- bilayer heterojunction with a BN top layer and a polar CuBiP$_{2}$Se$_{6}$ bottom layer, BN on the polar layer's Cu-bearing face, √7×√7 on 1×1 cells twisted by 19°, polar layer strained to fit with its dipole pointing at the interface: HSE06 on r²SCAN+rVV10 geometries (remark: not checked against measurements) valence band offset (VBO) of BN measured upward from the polar layer's valence band edge -0.676 eV, energy of the highest BN valence state with respect to the vacuum underneath the polar layer -7.040 eV, CBO (BN CBM minus polar-layer CBM) 3.138 eV, conduction band minimum of BN relative to the vacuum level below the polar layer -1.031 eV
- 2D heterojunction of monolayer HfSe$_{2}$ and polar α-In$_{2}$Se$_{3}$-structured monolayer Ga$_{2}$Se$_{3}$, 1×1 HfSe$_{2}$ overlayer on the sixfold side of a 1×1 polar layer strained to match it, polarization directed away from the overlayer: optB86b-vdW (remark: not checked against measurements) valence band offset (VBO) of HfSe$_{2}$ measured upward from the polar layer's valence band edge 0.327 eV, energy of the highest HfSe$_{2}$ valence state with respect to the vacuum underneath the polar layer -4.503 eV, CBO (HfSe$_{2}$ CBM minus polar-layer CBM) -0.335 eV, conduction band minimum of HfSe$_{2}$ relative to the vacuum level below the polar layer -4.066 eV
- a stack of nitrided SiO2 on 4H-SiC(11-20), interface 1: r2SCAN (remark: one small model of the interface; the same calculation in HSE06 missed its lab check) valence band offset (VBM of 4H-SiC less that of amorphous SiO2) 2.12 eV, conduction band offset (CBM of amorphous SiO2 less that of 4H-SiC) 1.64 eV
- stack of nitrided GeO2 on Ge(001), interface (2): TASK (remark: one small model of the interface; the same calculation in HSE06 missed its lab check) height of the Ge valence band maximum above that of amorphous GeO$_{2}$ 2.94 eV, conduction band offset (CBO) of amorphous GeO$_{2}$ relative to Ge, positive if the amorphous GeO$_{2}$ CBM is higher 1.56 eV
- amorphous InGaZn$_{4}$O$_{7}$ layer capped with amorphous HfO$_{2}$, interface (2): HISS (remark: one small model of the interface; the same calculation in HSE06 missed its lab check) E$_{V}$(a-InGaZn$_{4}$O$_{7}$) − E$_{V}$(a-HfO$_{2}$) 0.05 eV, ΔE$_{C}$ = E$_{C}$(a-HfO$_{2}$) − E$_{C}$(a-InGaZn$_{4}$O$_{7}$) 2.91 eV
- monolayer SnS2 on a polar monolayer of CuInP2Se6, √3×√3 on 1×1 cells, rotated by 30°, the polar layer strained to fit, the polar layer's dipole away from SnS2, which lies on its side without the Cu: rev-vdW-DF2 with spin-orbit coupling (remark: not checked against measurements) valence band offset (VBO) of SnS$_{2}$ measured upward from the polar layer's valence band edge -1.017 eV, energy of the highest SnS$_{2}$ valence state with respect to the vacuum underneath the polar layer -6.427 eV, CBO (SnS$_{2}$ CBM minus polar-layer CBM) -0.271 eV, conduction band minimum of SnS$_{2}$ relative to the vacuum level below the polar layer -4.879 eV
- epitaxial In$_{0.5}$Ga$_{0.5}$As/InP(001) stack with In$_{0.5}$Ga$_{0.5}$As strained to the in-plane lattice constant of InP, interface (2): HSE06 (remark: the alloy is an ordered stand-in; this method missed its lab check) valence band offset (VBM of In0.5Ga0.5As less that of InP) 0.46 eV
- monolayer MoS2 on a polar monolayer of CuInP2Se6, 2×2 on 1×1 cells, the polar layer strained to fit, the polar layer's dipole away from MoS2, which lies on its side without the Cu: r²SCAN+rVV10 (remark: not checked against measurements) valence band offset (VBO) of MoS$_{2}$ measured upward from the polar layer's valence band edge -0.133 eV, energy of the highest MoS$_{2}$ valence state with respect to the vacuum underneath the polar layer -5.647 eV, CBO (MoS$_{2}$ CBM minus polar-layer CBM) 0.075 eV, conduction band minimum of MoS$_{2}$ relative to the vacuum level below the polar layer -3.931 eV
- stack of Al2O3 on Ga-terminated GaAs(001), interface 1, the upper cation-terminated (001) face of GaAs against Al2O3: HISS (remark: one small model of the interface; the same calculation in HSE06 missed its lab check) valence band offset, E$_{VBM}$(GaAs) − E$_{VBM}$(a-Al$_{2}$O$_{3}$) 3.27 eV, conduction band offset (CBO) of amorphous Al$_{2}$O$_{3}$ relative to GaAs, positive if the amorphous Al$_{2}$O$_{3}$ CBM is higher 1.62 eV
- amorphous SiO$_{2}$ layer capped with amorphous HfO$_{2}$, interface (1): HISS (remark: one small model of the interface; the same calculation in HSE06 missed its lab check) E$_{V}$(a-HfO$_{2}$) − E$_{V}$(a-SiO$_{2}$) 0.94 eV, ΔE$_{C}$ = E$_{C}$(a-SiO$_{2}$) − E$_{C}$(a-HfO$_{2}$) 1.25 eV
- epitaxial In$_{0.5}$Ga$_{0.5}$P/GaAs(001) stack with In$_{0.5}$Ga$_{0.5}$P strained to the in-plane lattice constant of GaAs, interface (1): TASK (remark: the alloy is an ordered stand-in; the same calculation in HSE06 missed its lab check) valence band offset (VBM of GaAs less that of In0.5Ga0.5P) 0.33 eV
- amorphous InGaZnO$_{4}$ layer capped with amorphous Al$_{2}$O$_{3}$, interface (2): TASK (remark: one small model of the interface; the same calculation in HSE06 missed its lab check) E$_{V}$(a-InGaZnO$_{4}$) − E$_{V}$(a-Al$_{2}$O$_{3}$) -0.03 eV, ΔE$_{C}$ = E$_{C}$(a-Al$_{2}$O$_{3}$) − E$_{C}$(a-InGaZnO$_{4}$) 3.68 eV